Ru2B3 (P63/mmc): calculated and measured properties

Lattice constant c. Calculations give 12.82 Å with DFT (PBE), 12.75 Å with DFT (PBEsol) and 12.78 Å with DFT (r2SCAN). In the lab it is 12.81 Å (hexagonal).